Calculated properties

[DFT-r2SCAN] calcite-type FeBO3 (R-3c), +1% uniaxial strain along [0001] (remark: doubtful): conduction-band effective mass = 3.68 m₀
[r²SCAN+D3(BJ)] C4H7N3Se2 (P21/c) (remark: doubtful: the cells may differ in a second way, such as a distortion that only some of them made, so their differences needn't come from the stated change): conduction-band effective mass = 0.57 m₀
[DFT-PBEsol] Sr2SnGeP4 (I-4): conduction-band effective mass = 0.50 m₀
[DFT-PBEsol] half-Heusler TiPtGe (F-43m), +1.2% shear strain between [001] and [110] (remark: doubtful): conduction-band effective mass = 0.54 m₀
[SG4] beta-tellurium(VI) oxide, -0.8% uniaxial strain along [0001]: conduction-band effective mass = 0.51 m₀
[DFT-PBEsol] SrTlO6Br (P312): conduction-band effective mass = 0.47 m₀
[TASK] InSiGe2C3N (Pm): conduction-band effective mass = 0.34 m₀
[mBJ] MgCdZnHgTe4 (Pmm2), -1% uniaxial strain along [010]: conduction-band effective mass = 0.16 m₀
[DFT-PBEsol] wurtzite BP (P63mc), +2.25% shear strain between [1-100] and [11-20] (remark: doubtful): conduction-band effective mass = 0.31 m₀ [measured: unstrained BP (zincblende, F-43m): electron mass 0.67 m_e (300 K)]
[DFT-HSE06] Cs2KHSe2O8 (C2/m): conduction-band effective mass = 0.51 m₀
[DFT-r2SCAN] ordered Sn0.8Ge0.2Te (I4), +3% biaxial strain in the (001) plane: conduction-band effective mass = 0.22 m₀
[rev-vdW-DF2] SnHfBr6 (C2/m) (remark: doubtful): conduction-band effective mass = 0.61 m₀